According to rev-vdW-DF2, an ordered monolayer of the phosphonic acid C6H7O3P (R-PO(OH)2 → RPO3H* + ½ H2, R = phenyl) on bare CoSi2(111), ending in a Si-Co-Si trilayer (remark: this kind of calculation missed its lab check; at one density or more, a proton has passed between the heads, so the equation gives their average form; at one density or more, includes a rearrangement of the surface) has a packing density with the lowest energy per molecule (out of 3.28 and 4.1) of 4.10 molecules/nm².

At the binary-encounter-Bethe (BEB) theory on G0W0 levels//ωB97X-D3(BJ) level, gaseous NbCl5(C2H4) (name: pentachloro(ethylene)niobium) (remark: not checked against measurements) shows a peak total electron-impact ionization cross section of 27.3 Å² and an electron energy at the peak of the ionization cross section of 69 eV.

At the r²SCAN-D4//ωB97X-D3(BJ) level, the gas-phase dissociative ionization e⁻ + VCpF → VCp⁺ + F + 2 e⁻ (remark: not checked against measurements) shows a thermochemical threshold energy at 0 K of 12.37 eV.

At the detailed balance with unit sticking on r²SCAN+rVV10//rev-vdW-DF2 level, SiI3OC(CH3)(CHC(CH3)(O)) adsorbed on Ni/Si-terminated NiSi(010) (axes b < a < c) (remark: the same calculation in rev-vdW-DF2 missed its lab check on binding energies; a lower, chelated state may have been missed) shows a log10 of the desorption rate constant in s⁻¹ (200 °C) of -14.5, a log10 of the desorption rate constant in s⁻¹ (300 °C) of -8.4 and a log10 of the desorption rate constant in s⁻¹ (400 °C) of -4.1.

At the HSE06 ΔSCF on r²SCAN+rVV10 geometries level, a C atom (bonded to 3 H and Al; one of 2 alike) of intact adsorbed AlMe2Cl on hydroxylated anatase TiO2(001) slab with 4.7 terminally bound OH per nm² of surface (at a coverage of 0.78/nm²) (remark: not checked against measurements; the real surface's full reconstruction is left out; at best metastable, as a reacted form is lower) shows a core-level C 1s binding-energy shift (relative to C bonded to 3 H and Al in gaseous AlMe2Cl) of -1.55 eV.

At the LDA on r²SCAN+rVV10 geometries level, wurtzite AlN(0001) sandwiched between short-circuited Ru(0001) electrodes (8 cation planes thick, hcp Ru strained to fit the film, abrupt single-domain model, with 2/3 N added for each outermost cation at its top interface, at the bottom electrode) (remark: the same calculation in r2SCAN+rVV10 missed its lab check; includes any change in the interface's bonding) shows a change in the electron barrier on polarization switching (pointing away from the electrode minus toward it) of -0.05 eV.

At the transition-state theory on rev-vdW-DF2//r²SCAN+rVV10 level, the reaction O-H* + Zr(NEt2)4 → O-Zr(NEt2)3* + HNEt2 (first ligand exchange) on monoclinic ZrO2(-111) hydroxylated to 4.5 bridging OH/nm² (cell area 1.33 nm²) (remark: r2SCAN+rVV10 missed its lab check on barriers; a barrierless path may exist) shows a log10 of the rate constant of crossing the barrier in s⁻¹ (from the adsorbed state, 100 °C) of 11.5, a log10 of the rate constant of crossing the barrier in s⁻¹ (from the adsorbed state, 200 °C) of 11.7, a log10 of the rate constant of crossing the barrier in s⁻¹ (from the adsorbed state, 300 °C) of 11.9 and a log10 of the rate constant of crossing the barrier in s⁻¹ (from the adsorbed state, 400 °C) of 12.0.

According to r²SCAN on HSE06 geometries, the Al_B-O_N associate in hexagonal BN (at the measured lattice, charge 0, spin 1/2, about Cs symmetry, nucleus: B with 3 N at 1.44 to 1.45 Å, 2.51 Å from the atom with the most spin, mean of 2 alike) has a quadrupole coupling eQVzz/h of ¹¹B of 3.66 MHz and a net spin on the atom (in its Voronoi cell) of 0.013 electrons.

According to ωB97M-V/SMD//B3LYP-D4, the aqueous cleavage of the Si-O bond of Si(OH)3-OPO(OH)2 (a cluster model of phosphosilicate glass) by HF with HCl (3 extra explicit H2O, [preassociated etchant] = 1 M, associative mechanism) (remark: this method missed its lab check) has a Gibbs energy of the reactant complex relative to the separated reactants (25 °C) of -11.6 kJ/mol, a Gibbs energy of the first transition state relative to the separated reactants (Si-F forms and H transfer, 25 °C) of 28.2 kJ/mol, a Gibbs energy of the intermediate relative to the separated reactants (adduct, 25 °C) of -23.7 kJ/mol, a Gibbs energy of the second transition state relative to the separated reactants (Si-O breaks, 25 °C) of -8.7 kJ/mol and a Gibbs energy of the product complex relative to the separated reactants (25 °C) of -30.6 kJ/mol.

At the r²SCAN ΔSCF level, a Zn atom (with a share of the trapped electrons; neighbours O at 1.87, 1.94 and 2.05 Å; nearest metal In at 2.71 Å; 2.23 Å from the defect) at an O vacancy (charge 0; the missing O was bonded to 1 In and 3 Zn; nearest metals In at 1.5 Å, Zn at 1.9 Å, Zn at 2.2 Å, Zn at 2.9 Å and Zn at 3.3 Å) in amorphous indium-zinc oxide (1:1 In:Zn) (remark: not checked against measurements; a learned potential made the glass) shows a core-level Zn 2p binding-energy shift (relative to its element's mean in the defect-free film) of -0.03 eV.

According to r²SCAN+rVV10 on rescaled rev-vdW-DF2 geometries, Zn in place of one Ru atom 2.1 Å below the Al/Ru-terminated RuAl(110) surface (remark: the same calculation in rev-vdW-DF2 missed its lab check on pure metals; the slab may have a lower magnetic state) has a substitution energy (Zn taken from solid Zn, Ru returned to solid Ru) of 0.25 eV and a segregation energy (from the like site 4.2 Å deep, negative if this site is favored) of -0.21 eV.

According to r²SCAN+rVV10, the band of the antisymmetric C-H stretch of CH3 bonded to Si (6 modes per cell) at the reacting site after the step Hf-O-H* + SiMe3(NMe2) → Hf-O-SiMe3* + HNMe2 (earlier: HfCl4 binds at O-H and loses Cl as HCl, then H2O replaces the grafted group's Cl with OH, releasing HCl (three times)) on OH-terminated α-cristobalite SiO2(101) with 4.9 single Si-OH groups per nm² (1.6 nm² surface cell) (remark: such values missed their lab check in r2SCAN+rVV10; the product may have lower forms) has a harmonic wavenumber (intensity-weighted mean) of 3094 cm-1, an anharmonic wavenumber (Morse estimate) of 2967 cm-1 and a harmonic wavenumber with D in place of H of 2288 cm-1.

According to r²SCAN+rVV10, an O atom (in C5H7O2; bonded to C, and to Al of the surface; one of 2 alike) of the adsorbed product of the step Cu(acac)2 → Cu(acac)* + acac* on bare Al(111) (coverage 0.91 per nm²) (remark: the product may have lower forms) has a bond length O-C of 1.28 Å, a bond length O-Al (to the surface) of 1.83 Å and a height above the adsorbate-free surface's top heavy atom of 2.1 Å.

According to PBEsol on HSE06 geometries, the Ga_Si-H_i associate in zinc-blende SiGe (#216) (an ordered alloy, charge -1, spin 1/2, about Cs symmetry, nucleus: Si with 4 Ge at 2.39 to 2.40 Å, 8.23 Å from the atom with the most spin, mean of 2 alike) (remark: this charge is never the stable one; probably depends on the cell's size; the isotropic part lacks core polarization) has an isotropic ²⁹Si hyperfine coupling a of -19.0 MHz and an axial ²⁹Si hyperfine coupling b (A∥ = a + 2b) of -0.83 MHz.

At the r²SCAN+rVV10 on r²SCAN geometries level, the recoil ejection of HfF from the surface of clean amorphous HfO2 after replacing O with 2 F at 2.5 nm⁻² (HfF with its bridging ligands kicked collectively along the outward normal, 3 Hf–O + 3 Hf–F + 1 F–Hf bonds to the surface, Hf depth 2.83 Å below the top atom, cell area 1.19 nm², 0 K) (remark: not checked against measurements; a learned potential made the glass) shows a frozen-atom removal energy (to take neutral HfF far away with every atom frozen) of 21.53 eV.

According to CCSD(T)//ωB97X-D3(BJ), the gas-phase dissociative ionization e⁻ + B(CH2Ph)Cl2 → BCl2 + CH2Ph⁺ + 2 e⁻ (remark: not checked against measurements) has a thermochemical threshold energy at 0 K of 11.18 eV.

At the rev-vdW-DF2//r²SCAN+rVV10 level, the etch step *GaF + HF(g) → *GaF-F + H (on 1 Sb), where F is shared with Ga (HF splitting its H-F bond; once the site has reacted with 1 HF) on adsorbate-free GaSb(110) (cell area 1.58 nm²) (remark: not checked against measurements) shows an activation barrier (from the adsorbed state) of 0.71 eV, a transition-state energy (relative to the separated reactants) of -0.02 eV and a reverse barrier of 0.30 eV.

According to HSE06-D3(BJ)//r²SCAN+rVV10 with a CCSD(T) cluster correction, the etch step (*N)2(*NH)SiF + Cl(g) → (*N)2SiClF + *NH• (Cl• breaking the Si-N back bond (to *NH), from the Si side) on (0001) surface of β-Si3N4 covered with 6.0 F/nm² and 6.0 NH/nm² (1.50 nm² supercell) (remark: this method missed its lab check on barriers; a higher saddle may lie on the way; a lower path may exist; any barrier to the etchant's arrival is left out; other bonds change too; semilocal DFT tends to lower or remove radicals' barriers; the saddle covers only a later part of the step; the saddle covers only part of the step; the saddle may be that of another motion) has a reverse barrier of 0.41 eV.

At the HSE06 ΔSCF level, an O atom (bonded to 2 Zn at 1.90 Å and 1 In at 2.01 Å; 2.5 Å from the defect's centre; 0.3 Å into the amorphous InGaZnO4 from the interface) at an O vacancy (charge 0; 2.4 Å into the amorphous InGaZnO4 from the interface) in a stack of a-HfO2/a-InGaZnO4 stack (remark: atoms' shifts narrowly missed their lab check; one small model of the interface; includes a wider rearrangement of the stack; atoms move off their sites) shows a core-level O 1s binding-energy shift (relative to the same atom without the defect) of 0.24 eV.

At the DD-r²SCAN level, the Zn_Y defect in cubic Y2O3 (#206) (Y site, CN = 6 (O), d_avg = 2.28 Å, M = 3 μB (q = +2), 2 μB (q = +1), metastable at q = +1) (remark: the same atoms are lower as another defect; the spin is unsure; such values missed their lab check) shows a vertical emission energy if radiative (electron capture at charge +2) of 4.22 eV.

At the r²SCAN+rVV10//rev-vdW-DF2 level, loss of one H from SiH2OC(CF3)(CHC(CF3)(O))* to form SiHOC(CF3)(CHC(CF3)(O))* and H* on iridium (100) (remark: the same calculation in rev-vdW-DF2 missed its lab check; no saddle was found on the path) shows an energy of the proposed path's top above the adsorbed reactant of 0.14 eV.

At the PBEsol on r²SCAN geometries level, the Ge_C defect in Mo2C (#60) (remark: not checked against measurements) shows a solution energy (against bulk Ge and diamond) of 4.34 eV.

According to r²SCAN ΔSCF, the P_N defect in wurtzite AlN (charge +4, atom: Al with 4 N at 1.83 to 2.01 Å, 2 Al at 2.55 to 2.56 Å and 1 P at 2.57 Å, 2.6 Å from the defect) (remark: such values missed their lab check, which had only other elements; metastable, as the same atoms form a lower defect; an unsure alignment) has a core-level Al 2p binding-energy shift (relative to the perfect crystal) of 2.12 eV and an initial-state part of the Al 2p shift (relative to the perfect crystal) of 2.17 eV.

At the r²SCAN+rVV10 level, the reaction Mg-O + HF → Mg-F + H-O of one molecule with one Mg-O bond in non-crystalline MgAl2O4 (one Mg–O bond (1.96 Å, chosen for a low saddle-point energy), Mg under attack 5-fold coordinated by O, leaving O shared by 2 Al and 1 Mg at 109° and 133° to the bond) (remark: a learned potential made the glass; other bonds change too; the attacked bond doesn't fully break) shows a zero-point correction to the reaction energy (from the free gas and the empty glass) of 0.11 eV.